reaction 1/2 [Cu(Me-amd)]2(g) → Cu(s) + 1/2 HMe-amd(g) + 1/2 CH3CHNCH3(g) + 1/2 HCN(g), HMe-amd: N,N'-dimethylacetamidine, Me-amd: N,N'-dimethylacetamidinate | optB88-vdW//rev-vdW-DF2 (remark: this method missed its lab check, putting depositions too far uphill) | reaction energy from total electronic energies: 0.38 eV | thermodynamic driving force as ΔG of reaction at 200 °C, each gas at 1 bar: -0.53 eV | thermodynamic driving force as ΔG of reaction at 300 °C, each gas at 1 bar: -0.71 eV | thermodynamic driving force as ΔG of reaction at 400 °C, each gas at 1 bar: -0.88 eV
the reaction Mo((CH3)3CN)(N(CH3)2)2* → Mo(N(CH3)2)2* + (CH3)3CN* on Si-terminated Mo5Si3(110) | RPBE//rev-vdW-DF2 (remark: this method puts whole depositions too far uphill) | surface reaction energy ΔE, each adsorbate in its own cell: -1.00 eV
diamond-cubic Ge in Fd-3m, B on Ge's site next to a vacancy of Ge, net spin 1 μB at charge -2 and 0 μB at charge -3 | hybrid DFT (HSE06) (remark: the pair isn't bound at some charges; less sure for a partly filled level; depends on the cell's size; such values missed their lab check) | E_rel (q = -2, from the q = -3 geometry): 0.05 eV | Huang–Rhys S of the final charge state -2 after a vertical transition at the geometry of charge state -3: 4.4 | effective vibrational energy ħΩ of the charge -2 state along the -2/-3 configuration coordinate: 12 meV | E_rel (q = -3, from the q = -2 geometry): 0.06 eV | Huang–Rhys S of the final charge state -3 after a vertical transition at the geometry of charge state -2: 4.6 | effective vibrational energy ħΩ of the charge -3 state along the -2/-3 configuration coordinate: 13 meV
HfSiO₄/Si(001), O atom (bonded to 1 Si at 1.62 Å and 2 Hf at 2.21 to 2.30 Å; 2.2 Å from the defect's centre; 5.3 Å into the amorphous HfSiO4 from the interface) at an O vacancy (charge 0; 5.7 Å into the amorphous HfSiO4 from the interface) in a stack | r2SCAN ΔSCF on HSE06 geometries (remark: atoms' shifts narrowly missed their lab check; one small model of the interface) | O 1s XPS peak shift toward higher binding energy from the average position inside the amorphous HfSiO₄ before the defect is introduced: -0.58 eV
surface reaction HCOOH_ads → CHOH_ads + O_ads on Rh(211) with 5.6 × 10¹⁴ cm⁻² of preadsorbed Cl, 1.07 nm² cell | RPBE//rev-vdW-DF2 (remark: the barrier may be too high, as the path starts above the reactants' lowest state; the reactant is unbound in this method, so this means little) | reaction barrier measured from the adsorbed reactant: 2.07 eV
non-crystalline In–Ga–Zn oxide with [In]:[Ga]:[Zn] = 1:1:4, H atom (of a hydroxyl; nearest O at 0.965 and 2.67 Å; its O has Zn at 2.05 Å (which has 4 O), Zn at 2.12 Å (5 O), Zn at 2.13 Å (5 O)) at interstitial H (charge -1; as a hydroxyl; nearest metals Zn at 2.5 Å, Zn at 2.5 Å, In at 2.7 Å, Zn at 2.7 Å and Zn at 2.8 Å) | DFT (r2SCAN) (remark: such values missed their lab check, which had only other elements; a learned potential made the glass; metals trap two of the electrons, and in HSE06 such forms are almost never as stable as charge +1; includes a lasting rearrangement of the glass) | ²H QCC (C_Q): 0.306 MHz | electric field gradient asymmetry parameter: 0.02
bare Ru(0001), band of the antisymmetric C-H stretch of CH3 bonded to three Ru (2 modes per cell) at the reacting site after the step NMe2* → NMe* + CH3* (earlier: NMe2 is adsorbed alone), 1.0 nm² cell | DFT-PBEsol (remark: such values missed their lab check in r2SCAN+rVV10; the product may have lower forms) | intensity-weighted band center in the harmonic approximation: 2714 cm-1
near-surface outward diffusion of atomic O in the Si-terminated NbSi₂(101̄2) slab, the most weakly bound atom of an adsorbed layer of 9.8 O atoms/nm² (10 per cell), with the others left on the surface, from its most stable site 2.15 to 4.3 Å deep to that up to 2.15 Å deep | BEEF-vdW on rescaled rev-vdW-DF2 geometries (remark: not checked against measurements; the layer reconstructs the surface, and other reconstructions may be lower; not the effective barrier, as the route passes a lower minimum that would trap the atom) | E_TS − E_IS without zero-point energy: 0.81 eV
α-quartz silicon(IV) oxide, N_O-Zr_Si complex, charge +1 | DFT (r2SCAN) (remark: such values missed their lab check) | O 1s initial-state CLS (binding-energy scale, perfect-crystal reference) of one atom at a distance of 1.6 Å from the defect centre: 1.84 eV | O 1s initial-state CLS (binding-energy scale, perfect-crystal reference) of one atom at a distance of 2.1 Å from the defect centre: 0.45 eV | O 1s initial-state CLS (binding-energy scale, perfect-crystal reference) of one atom at a distance of 2.2 Å from the defect centre: 0.56 eV | Si 2p initial-state CLS (binding-energy scale, perfect-crystal reference) of one atom at a distance of 2.5 Å from the defect centre: 0.95 eV | O 1s initial-state CLS (binding-energy scale, perfect-crystal reference) of one atom at a distance of 2.7 Å from the defect centre: 1.86 eV | Si 2p initial-state CLS (binding-energy scale, perfect-crystal reference) of one atom at a distance of 3.2 Å from the defect centre: 0.66 eV
Ta (elemental tantalum) in Im3̄m, random substitution of tantalum by niobium, 6.0 per 100 lattice sites, atoms at rest, averaged over directions | LDA + Kubo-Greenwood on PBEsol geometries (remark: spin-orbit coupling, which is left out, would probably raise it) | electrical resistivity in the T → 0 limit: 0.83 uOhm cm | residual electrical resistivity normalized by defect concentration: 0.14 μΩ cm per % of sites
rutile tin(IV) oxide in P4₂/mnm, Cu_Sn, net spin 3 μB at charge 0 and 2 μB at charge -1 | HSE06 + one-dimensional multiphonon theory (remark: the spin is unsure; from an extrapolated curve; near or past the s-wave limit, so it only shows fast capture; such values missed their lab check badly, and real capture can be far faster) | direct multiphonon hole capture cross-section at room temperature, charge state -1: 1.4e-12 cm² | direct multiphonon hole capture cross-section at 150 K, charge state -1: 3.1e-12 cm² | direct multiphonon hole capture cross-section at 450 K, charge state -1: 8.1e-13 cm² | nonradiative hole capture coefficient at room temperature, direct multiphonon emission, for a centre initially in charge state -1: 1.4e-05 cm³/s | thermal activation energy of σ_p near 300 K, hole capture by the defect in charge state -1: -0.03 eV
wurtzite InN in P63mc, Si on In's site, charge +1 | hybrid DFT (HSE06) | nearest-neighbor Si–N distance: 1.81 Å | radial force constant of the shortest Si–N pair: 9.1 eV/Å² | Si–N distance (2nd to 4th nearest N atoms): 1.82 Å | Si–N stretching force constant for the 2nd to 4th nearest N atoms: 8.0 eV/Å²
Si (elemental silicon) in Fd3̄m, Pt on an interstitial site at the Shockley partial with a 90° angle between Burgers vector and dislocation line, Burgers vector 1/6⟨112⟩, line along ⟨110⟩, glide plane (111), core structure: glide set, with the single-period reconstruction, one defect per 15.4 Å of line | DFT (r2SCAN) (remark: this method missed its lab check; the clean core has a lower form, which was corrected for) | defect–dislocation interaction energy, attraction counted as positive, Fermi energy 0.08 eV above the valence band edge: 1.20 eV | defect–dislocation interaction energy, attraction counted as positive, Fermi energy 0.59 eV above the valence band edge: 1.20 eV
rock-salt magnesium monoxide, Tc_Mg, charge +3, spin 1, about D4h symmetry, nucleus: O with 6 Mg at 2.04 to 2.14 Å, 4.67 Å from the atom with the most spin, mean of 8 alike | r2SCAN on HSE06 geometries | electric quadrupole interaction constant eQV_zz/h of O-17: -0.29 MHz | spin-up minus spin-down electron count in the atom's Voronoi cell: 0.001 electrons
gaseous HfCl2(NH2), name: amidodichlorohafnium | G0W0@ωB97X-D3(BJ)//ωB97X-D3(BJ) (remark: not checked against measurements) | binding energy of occupied level 1, counted from the highest, with levels of like energy grouped: 7.3 eV | binding energy of occupied level 2, counted from the highest, with levels of like energy grouped: 10.6 eV | binding energy of occupied level 3, counted from the highest, with levels of like energy grouped: 12.1 eV | binding energy of occupied level 4, counted from the highest, with levels of like energy grouped: 12.2 eV | binding energy of occupied level 5, counted from the highest, with levels of like energy grouped: 12.7 eV | binding energy of occupied level 6, counted from the highest, with levels of like energy grouped: 13.3 eV
non-crystalline In–Ga–Zn oxide with [In]:[Ga]:[Zn] = 3:1:2, O atom (bonded to 2 In and 2 Zn; 2.50 Å from the defect) at an O vacancy with one H 2.3 Å away (charge -1; as H on metal; the missing O was bonded to 3 In and 1 Ga; the metals nearest to the vacant site are Ga at 1.8 Å, In at 2.1 Å, In at 2.3 Å, In at 2.7 Å and Zn at 3.0 Å) | LAK on r2SCAN geometries (remark: such values missed their lab check; a learned potential made the glass; the structure isn't a minimum in HSE06; it may ionize in a larger cell; metals trap two of the electrons, and in HSE06 such forms are almost never as stable as charge +1) | ¹⁷O QCC (C_Q): 1.46 MHz
In₂O₃ in the amorphous phase, O atom (bonded to 4 In; 3.27 Å from the defect) at interstitial H (charge -1; as a hydroxyl; nearest metals In at 2.6 Å, In at 2.7 Å, In at 2.7 Å, In at 2.9 Å and In at 3.5 Å) | LAK on r2SCAN geometries (remark: such values missed their lab check; a learned potential made the glass; it may ionize in a larger cell; metals trap two of the electrons, and in HSE06 such forms are almost never as stable as charge +1; includes a lasting rearrangement of the glass) | ¹⁷O QCC (C_Q): -1.56 MHz
hydroxylated α-Al2O3(0001), with 15.3 bridging OH per nm², then modified (OH replaced by Cl: 15.3 per nm²), recoil ejection of Al2Cl5 from the surface, kick along the outward normal to the group Al2Cl5 as a whole, which has 2 Al-Cl bonds to the surface and whose Al lies 1.71 Å below the highest atom, 1.37 nm² cell at 0 K | HSE06 on r2SCAN geometries (remark: not checked against measurements) | rigid separation energy of neutral Al₂Cl₅ from the surface (no atoms relaxed): 4.88 eV
wurtzite GaN co-doped with Be (8.33% of cation sites) and Ti (8.33% of cation sites), stress-free, one quasi-random Ga40Be4Ti4N48 cell, uniform polarization reversal through the layered hexagonal structure | r2SCAN+rVV10 | transition-state cell volume normalized per cation site: 21.80 Å³ | c/a ratio at the saddle point: 1.439 | computed band-gap energy (at the transition state): 1.87 eV
reaction Cu(iPr-amd)* → Cu(CH3CH(CH2)NC(CH3)NCH(CH3)CH3)* + H* on Al-terminated θ-CuAl2(001) precovered with 2.7 CH3CH(CH2)CH3 per nm², 1.83 nm² cell, iPr-amd: N,N'-diisopropylacetamidinate | r2SCAN+rVV10//rev-vdW-DF2 (remark: the same calculation in rev-vdW-DF2 missed its lab check on clean surfaces' barriers; the surface itself rearranges; the layer rearranges into a lower form than its reference; counts from the reactant's rearranged layer; the search may have missed a lower arrangement of the layer) | reaction barrier measured from the adsorbed reactant: 1.81 eV
4H-SiC in P63mc, interstitial Ti, 4H polytype, charge +2, 2 unpaired electrons, no free-carrier scattering, 1e20 defects/cm³ | PBEsol (partly with r2SCAN force constants) + T-matrix and Boltzmann transport (remark: the same calculation in r2SCAN missed its lab check on dopants that give free carriers; the defect's scattering is probably a little low; leaves out scattering by the defect's spin or reorientation; from a small supercell, whose images affect the defect strongly; the force constants are rough) | ⟨τ_ph-def⁻¹⟩ at 2 THz (IFC perturbation only): 0.087 ns⁻¹ | ⟨τ_ph-def⁻¹⟩ at 3 THz (IFC perturbation only): 0.51 ns⁻¹ | ⟨τ_ph-def⁻¹⟩ at 4 THz (IFC perturbation only): 1.9 ns⁻¹ | ⟨τ_ph-def⁻¹⟩ at 6 THz (IFC perturbation only): 44 ns⁻¹ | ⟨τ_ph-def⁻¹⟩ at 8 THz (IFC perturbation only): 99 ns⁻¹ | ⟨τ_ph-def⁻¹⟩ at 12 THz (IFC perturbation only): 180 ns⁻¹
gas-phase dissociation NbCl5(NCMe) → NbCl5 + MeCN, NCMe: acetonitrile | ωB97M-V//ωB97X-D3(BJ) (remark: not checked against measurements) | bond dissociation energy (BDE) at 0 K: 0.75 eV
the gas-phase abstraction AlH(CH3)2 + Br → AlH(CH2)(CH3) + HBr | transition-state theory with Eckart tunneling on CCSD(T)//ωB97X-D3(BJ) (remark: this method's rates of abstraction were about tenfold off measurements; the pair may be trapped as a complex; its basis overbinds saddles with such heavy atoms, so the barrier is probably too low) | base-10 logarithm of the limiting high-pressure rate constant k_∞ in cm³ molecule⁻¹ s⁻¹ at 100 °C: -15.5 | base-10 logarithm of the limiting high-pressure rate constant k_∞ in cm³ molecule⁻¹ s⁻¹ at 200 °C: -14.5 | base-10 logarithm of the limiting high-pressure rate constant k_∞ in cm³ molecule⁻¹ s⁻¹ at 300 °C: -13.8 | base-10 logarithm of the limiting high-pressure rate constant k_∞ in cm³ molecule⁻¹ s⁻¹ at 400 °C: -13.2
amorphous hydrogenated silicon-rich nitride (SiN:H) with 13 atomic percent hydrogen (simulation cell Si₅₂N₅₆H₁₆), reaction Si-H + NH3 → Si-NH2 + H2 of one molecule with one Si-H bond, at one 1.48 Å bond picked as typical, with the attacked Si bonded to H at 1.48, N at 1.75, N at 1.76 and Si at 2.25 Å, and the leaving H to 1 Si | rev-vdW-DF2 on r2SCAN+rVV10 geometries (remark: not checked against measurements; the glass is a bond-switching model) | initial-state energy (molecule next to the bond) referenced to the free gas and the bare glass: -0.33 eV